Computed values

Calculations on Ba4Ni [Fdd2] with optPBE-vdW yield a density of states within about 0.4 eV of the Fermi level of 1.006 states/eV per atom. Calculations on Y6Lu2O [Fm-3m] with DFT-PBEsol yield a density of states within about 0.4 eV of the Fermi level of 1.185 states/eV per atom. With AM05, we obtain for ZrNb$_4$VIr$_2$ [P$\bar{4}$m2, #115] a density of states within about 0.4 eV of the Fermi level of 0.800 states/eV per atom. With MGGAC, we obtain for Mg$_3$YNi$_8$ [R3m, #160] a density of states within about 0.4 eV of the Fermi level of 0.845 states/eV per atom.